{"formula": "AlCl2(H2O)-AsH2 + H2O2 reaction in water (Al–As bond oxidation, cluster model of AlAs)", "case": "3 additional explicit water molecules, 1 M etchant, stepwise oxidation", "xc": "r²SCAN-D4/SMD//B3LYP-D4", "remark": "this method missed its lab check; B3LYP-D4 and ωB97M-V disagree, so the saddle may be misplaced; the metal has fewer neighbors than in many solids, so may react far more easily than its film; the metal may hold too few waters; ωB97M-V's barriers on metals are below measured ones", "Gibbs free energy barrier at 25 °C (largest rise from the reactants or any preceding minimum) [kJ mol⁻¹]": 37.4, "decadic logarithm of the Eyring–Polanyi rate per bond in s⁻¹ at 25 °C with etchant at 1 mol dm⁻³": 6.2}
{"formula": "Ge", "case": "substitutional Pt dopant (Pt_{Ge})", "xc": "HSE06", "remark": "an unsure finite-size correction; unreliable, as a larger cell changes the relaxation energy greatly; this method missed its lab check on levels", "lattice reorganization energy λ (h⁺ capture, initial q = -1) [eV]": 0.12}
{"formula": "Cl on O's site in amorphous In-Ga oxide (In:Ga = 2:1)", "case": "at an O site originally bonded to In at 2.08 Å, In at 2.14 Å, In at 2.15 Å, In at 2.40 Å", "xc": "HSE06 (relaxed in HSE06)", "remark": "a learned potential made the glass; not checked against measurements; one site in one model", "Fermi level, counted upwards from the conduction band minimum, at which the ion takes two electrons and parts into a neutral O vacancy and a distant ion (charge +1) [eV]": 0.44}
{"formula": "step Mo((CH3)3CN)2(N(CH3)2)2* ⟶ Mo((CH3)3CN)2(CH3NCH2)(N(CH3)2)* + H* over Mo(110) bearing 4.6 × 10¹⁴ CN cm⁻²", "case": "in-plane cell area 1.75 nm²", "xc": "harmonic transition-state theory on r²SCAN+rVV10//rev-vdW-DF2", "remark": "the same calculation in rev-vdW-DF2 missed its lab check on clean surfaces' barriers; the layer rearranges into a higher form than its reference, and a lower one may exist; the surface itself rearranges", "300 °C reverse rate constant per site at unit coverages, log10(k/s⁻¹)": 1.5}
{"formula": "thermal ALD of ZrSi2 on Si-terminated ZrSi2(021) (axes c < a < b) from Zr(CH3O)(MeCp)2(CH3), then SiH2Cl2", "case": "doses: 10 Pa for 2 s then 100 Pa for 10 s, with 5 s purges", "xc": "a mean-field microkinetic model on rev-vdW-DF2 (worse than guessing on published processes)", "remark": "this model missed its lab check; the model has no sink for the precursor's carbon, so any that stays limits growth; some by-products' volatility is assumed; no growth of ZrSi2, with solid SiC favoured; that may be false, as this functional puts deposition too far uphill", "net number of Si atoms deposited per unit area per cycle at 100 °C [atoms/nm²]": 0.00, "net number of Zr atoms deposited per unit area per cycle at 100 °C [atoms/nm²]": 0.00, "net number of Si atoms deposited per unit area per cycle at 200 °C [atoms/nm²]": 0.00, "net number of Zr atoms deposited per unit area per cycle at 200 °C [atoms/nm²]": 0.00}
{"formula": "InAl7N8", "sg": "Cm", "case": "Mg on In's site, an ordered alloy", "xc": "DD-RSH-CAM", "remark": "this method missed its lab check", "(+1/0) CTL above the VBM [eV]": 0.62, "(+1/0) CTL below the CBM [eV]": 4.59}
{"formula": "initially clean Al(110) surface with O at a coverage of 8.9 × 10¹⁴ cm⁻²", "case": "recoil ejection of Al from the surface, outward kick perpendicular to the surface on the Al atom (2 Al-Al plus 4 Al-O surface bonds, 0.49 Å below the top atom), 0.90 nm² supercell at 0 K, one trajectory after 15.51 eV recoil", "xc": "r²SCAN molecular dynamics", "out-of-plane kinetic energy of the aluminum atom at 5.2 fs [eV]": 14.06, "out-of-plane kinetic energy of the aluminum atom at 10.76 fs [eV]": 12.10, "out-of-plane kinetic energy of the aluminum atom at 15.73 fs [eV]": 10.32, "out-of-plane kinetic energy of the aluminum atom at 22.37 fs [eV]": 7.98, "out-of-plane kinetic energy of the aluminum atom at 29.88 fs [eV]": 6.28, "out-of-plane kinetic energy of the aluminum atom at 36.9 fs [eV]": 5.02}
{"formula": "near-interfacial oxygen vacancy in the HfO2/GaN(0001) system", "case": "depth 3.7 Å in a-HfO2 from interface 1 with the Ga face (0001) of GaN, site with 3 Hf neighbours", "xc": "r2SCAN", "remark": "one site in one model; includes a wider rearrangement of the stack; not converged with the cell's size; a lower structure may be missing; the same calculation in HSE06 missed its lab check", "U_eff (q = +1) [eV]": -0.61}
{"formula": "bare monoclinic WO3(001)", "case": "etch step *OH + *OH → *O + H2O(g) (H2O forming from OH and a neighbouring OH; once the site has reacted with 2 HBr), 1.08 nm² cell", "xc": "rev-vdW-DF2//r²SCAN+rVV10", "remark": "not checked against measurements", "energy to desorb the gaseous product [eV]": 0.69}
{"formula": "wurtzite AlN", "sg": "P63mc", "case": "Hf on Al's site next to a vacancy of N, charge 0, spin 1, about Cs symmetry, nucleus: Al with 3 N at 1.90 to 1.92 Å, 2.92 Å from the atom with the most spin, mean of 2 alike", "xc": "PBEsol on HSE06 geometries", "remark": "the isotropic part lacks core polarization", "isotropic component of the aluminum-27 hyperfine interaction [MHz]": 100, "²⁷Al anisotropic hyperfine constant b (A∥ = a + 2b) [MHz]": 7.97}
{"formula": "clean (-111) facet of m-ZrO2", "case": "band of the Hf-O stretch of O bonded to Hf and two Zr (mixed with the skeletal bend at Zr bonded to seven O; one mode per cell) at the reacting site before the step HfCl3* → HfCl2* + Cl* (earlier: HfCl4 dissociates at its bond to Cl), in-plane cell area of 1.3 nm²", "xc": "rev-vdW-DF2", "remark": "such values missed their lab check in r2SCAN+rVV10", "ν̃_harm [1/cm]": 659}
{"formula": "Ni2Al3", "sg": "#164", "case": "V_Al–F complex, energetically preferred Al site, 2 Al in the coordination shell of F, a single Ni transferred to the Al sublattice from its normal position", "xc": "r2SCAN", "closest F-Al contact [Å]": 1.77, "d(F–V_Ni) with the vacancy at the nearest ideal Ni site [Å]": 1.10}
{"formula": "diffusion of the pair of substitutional Cl and a vacancy on Al sites along the coincidence interface of Al3Sc(111) with Ta-terminated WC-type TaN(0001)", "case": "surface cell ratio 1:4, misorientation 0°, ε1 = -1.6% and ε2 = -1.6% in TaN", "xc": "RPBE", "remark": "the same calculation in r2SCAN missed its lab check; an idealized interface", "segregation energy of the defect from the Al3Sc lattice interior (negative = trapped at the boundary) [eV]": 0.14}
{"formula": "Al3Hf", "sg": "#139", "case": "suspended 1.15 nm diameter [100]-oriented nanowire, tI8 D0₂₂ lattice, 24 atoms per period along the axis, as Al18Hf6", "xc": "r2SCAN", "remark": "this method missed its lab check on elements' work functions; partly reconstructed from the ideal cut", "Φ [eV]": 3.90}
{"formula": "the reaction HCN* → CH* + N* on Si-terminated NbSi2(10-12) precovered with 3.9 Si per nm²", "case": "1.53 nm² cell", "xc": "r²SCAN+rVV10//rev-vdW-DF2", "remark": "the same calculation in rev-vdW-DF2 missed its lab check on clean surfaces' barriers; the search may have missed a lower arrangement of the layer", "E_a from the adsorbed reactant [eV]": 1.14, "saddle-point energy with respect to the gaseous reactant [eV]": -0.55}
{"formula": "a single W adatom on graphene under 3% of biaxial tension", "xc": "r²SCAN+rVV10", "remark": "this method missed its lab check on metal adatoms; functionals disagree on its spin", "E_ads (vs. isolated atom, negative = bound) [eV]": -0.776}
{"formula": "V_O in low-density a-InGaZnO4 (5.24 g/cm³)", "case": "E_F = E_C, 32 sampled sites capable of trapping electrons", "xc": "DD-PBE0", "remark": "a learned potential made the glass; not checked against measurements", "percentage of sites with q = +2 as the lowest-energy charge state [%]": 6}
{"formula": "(0001)-oriented α-quartz (SiO2) with 9.7 × 10¹⁴ geminal surface hydroxyls per cm²", "case": "etch step (*O)2SiF2 + HF(g) + MeOH(g) → (*O)SiF3 + *OH + CH3OH(g) (HF breaking the Si-O back bond, with MeOH as the proton's relay), simulation cell of 1.44 nm²", "xc": "HSE06-D3(BJ)//r²SCAN+rVV10 with a ωB97M-V cluster correction", "remark": "r2SCAN+rVV10 missed its lab check on barriers; a higher saddle may lie on the way; a lower path may exist", "E_act (adsorbed reactants → TS) [eV]": 1.71, "relative TS energy (separated reactants = 0) [eV]": 0.32, "reverse barrier height measured from the adsorbed product state [eV]": 0.74, "overall E_a (max. rise from any state to a later one, incl. desorption) [eV]": 1.71}
{"formula": "Si–O bond cleavage in Si(OSiH3)F2-OSiH3 (a cluster model of SiO2) by HF2⁻ in aqueous solution", "case": "6 extra explicit H2O, [etchant] = 1 M, associative pathway", "xc": "r²SCAN-D4/SMD//B3LYP-D4", "remark": "this method missed its lab check", "G_rel of the 4th TS (Si–O bond-breaking step, 25 °C, separated reactants as reference) [kJ mol⁻¹]": 12.0, "Gibbs energy ΔG of the post-reactive complex relative to the reactants at infinite separation (25 °C) [kJ mol⁻¹]": -1.7}
{"formula": "reactant complex of the gas-phase ligand exchange Ru(MeCp)2 + AlCl3 → Ru(MeCp)Cl + Al(MeCp)Cl2", "case": "spin singlet", "xc": "PW6B95-D3(BJ)//ωB97X-D3(BJ)", "remark": "not checked against measurements", "ΔH_298 with respect to the isolated reactants [kJ mol⁻¹]": -71.3}
{"formula": "clean Si(001)-2×1 at an in-plane strain of −3.0%", "case": "reaction Al (second layer) + Si (top layer) → Al (top layer) + Si (second layer) (direct exchange between the top two layers; the two bonded atoms swap places directly, with no adatom or vacancy to help), A = 2.22 nm² per surface cell", "xc": "HSE06-D3(BJ)//r²SCAN+rVV10", "remark": "not checked against measurements; its electronic state is in doubt; the reference surface relaxed to a lower form", "activation energy of the reverse step, largest rise from a minimum to a saddle [eV]": 1.67}
{"formula": "NiAl", "sg": "#221", "case": "random substitution of nickel by copper, Ni-site fraction 12%, overall site fraction 6.1/100, no phonons, direction-averaged", "xc": "LDA + Kubo-Greenwood on PBEsol geometries", "residual (zero-temperature) resistivity [μΩ·cm]": 3.6, "specific residual resistivity of the defects ρ_0/c [μΩ cm per % of sites]": 0.59}
{"formula": "layered hexagonal (held flat) ZnO with Li on 4.17% of the cation sites and compensating vacancies on 2.08% of the O sites", "case": "stress-free, one quasi-random Zn46Li2O47 cell", "xc": "HSE06 on r²SCAN+rVV10 geometries", "remark": "this method missed its lab check", "computed bandgap (counting any defect levels) [eV]": 2.52}
{"formula": "reaction in water in which HF, acting with HCl, cleaves the Si–N bond of a Si(CH3)(NH2)2-NHSiH3 cluster used to model SiCN", "case": "3 additional explicit water molecules, 1 M preassociated etchant, associative pathway", "xc": "LC-ωPBE-D3(BJ)/SMD//B3LYP-D4", "remark": "this method missed its lab check; probably overstates the barrier, as another protonated group would leave first; ωB97M-V's Si-N barriers are far below those from measured etch rates", "Gibbs free energy barrier at 25 °C (largest rise from the reactants or any preceding minimum) [kJ mol⁻¹]": 54.6, "log10 of the Eyring rate constant per bond (s⁻¹) at 25 °C and 1 M preassociated etchant": 3.2}
{"formula": "Si–Ge bond cleavage in Si(GeH3)(OH)F-GeH3 (a cluster model of SiGe) by OH⁻ in aqueous solution", "case": "3 extra explicit H2O, [etchant] = 1 M, associative pathway", "xc": "ωB97M-V/SMD//B3LYP-D4", "remark": "this method missed its lab check; ωB97M-V's barriers for Ge and SiGe are far above those from measured etch rates", "Gibbs free energy barrier at 25 °C (largest rise from the reactants or any preceding minimum) [kJ mol⁻¹]": 43.4, "decadic logarithm of the Eyring–Polanyi rate per bond in s⁻¹ at 25 °C with etchant at 1 mol dm⁻³": 5.2, "log_10 of the per-bond second-order Eyring rate constant (M⁻¹ s⁻¹) at 25 °C in the dilute limit": 8.9}
{"formula": "cleavage of the Y–O bond by aqueous F⁻ in the Y(OH)F(H2O)-OY(OH)2(H2O) cluster model of Y2O3", "case": "3 additional explicit water molecules, 1 M etchant, pathway in which the metal first binds the incoming group", "xc": "PBE0-D3(BJ)/SMD//B3LYP-D4", "remark": "this method missed its lab check; the change with temperature is unreliable; rough, as its top isn't a saddle; the metal has fewer neighbors than in many solids, so may react far more easily than its film; the metal may hold too few waters; ωB97M-V's barriers on metals are below measured ones; forms with a further bridge, which can be much lower, were left out", "decadic logarithm of the Eyring–Polanyi rate per bond in s⁻¹ at 80 °C with etchant at 1 mol dm⁻³": 8.2}
{"formula": "bare MgO(100) surface", "case": "ordered monolayer of the thiol C12H26S (R-SH → RS* + H*, R = dodecyl, H* on a surface anion)", "xc": "BEEF-vdW on rev-vdW-DF2 geometries", "remark": "not checked against measurements; a small difference, which magnifies errors; at one density or more, protons moved, so the layer isn't quite the equation's product", "reaction energy per additional molecule as coverage goes from 3.25 to 3.79 nm⁻² (negative if favourable) [eV]": -1.4, "reaction energy per additional molecule as coverage goes from 3.79 to 4.55 nm⁻² (negative if favourable) [eV]": -0.6}
{"formula": "reaction Pt(CH3)2(CO)2* → Pt(CH3)2(CO)* + CO* on Si-terminated PtSi(011) (axes b < a < c) precovered with 2.5 H per nm²", "case": "in-plane cell area 1.58 nm²", "xc": "rev-vdW-DF2", "remark": "this method missed its lab check on clean surfaces' barriers; only an estimate, as no saddle converged", "saddle-point energy with respect to the gaseous reactant [eV]": -0.94, "change in apparent activation energy relative to the clean surface, both measured from the gas phase [eV]": -0.12}
{"formula": "Ir(110)/m-HfO2(001) (P21/c)/Ir(110) capacitor under short-circuit boundary conditions", "case": "8 cation planes, same lattice as the polar phase, twofold axis a lying along the polar phase's long axis, fcc Ir electrodes strained onto the film, abrupt monodomain", "xc": "PBEsol on r²SCAN+rVV10 geometries", "remark": "the same calculation in HSE06 missed its lab check", "electron injection barrier (average of top and bottom contacts) [eV]": 1.80, "valence band offset to the electrode Fermi level, averaged over both interfaces [eV]": 2.26}
{"formula": "substrate-free SnO2 film (tetragonal rutile, P42/mnm) with (110) orientation and 6 layers of cations", "case": "2×1 surface cell, unpassivated surfaces, 2 Ga_Sn and 1 V_O per 43 Å² supercell, dopants in the first (outermost) cation layer", "xc": "r²SCAN+rVV10", "remark": "not checked against measurements; the k-mesh can miss a band edge", "ionization potential (IP) at the face nearest the dopants [eV]": 7.85, "IE (face away from the dopants) [eV]": 7.76, "electron affinity (EA) at the face closest to the dopants [eV]": 6.50, "surface electron affinity on the side of the slab furthest from the dopant atoms [eV]": 6.41, "computed bandgap (counting any surface states) [eV]": 1.35}
{"formula": "Ga3AlP4", "sg": "#215", "case": "Sb substituting for Al (Sb_{Al}), atomically ordered alloy", "xc": "DD-RSH-CAM", "(+2/+1) CTL above the VBM [eV]": 1.33, "(+2/+1) CTL below the CBM [eV]": 1.05, "(+1/0) CTL above the VBM [eV]": 1.63, "(+1/0) CTL below the CBM [eV]": 0.74}
{"formula": "amorphous oxide with a metal composition of In:Ga:Zn = 1:1:2", "case": "O atom (bonded to 1 Ga and 3 Zn; 3.02 Å from the defect) at an O vacancy (charge 0; the missing O was bonded to 2 Ga and 1 Zn; nearest metals Zn at 1.5 Å, Ga at 1.8 Å, Ga at 2.1 Å, Zn at 3.1 Å and Zn at 3.3 Å)", "xc": "HSE06 on r²SCAN geometries", "remark": "such values missed their lab check; a learned potential made the glass; includes a lasting rearrangement of the glass", "NQCC C_Q for ¹⁷O [MHz]": 3.25}